{"compound": "(100)-oriented orthorhombic BaGa2Si2 surface", "space_group": "Cmcm", "system": "4.3 Å slab", "method": "GGA-PBEsol", "surface energy [J/m²]": 0.84}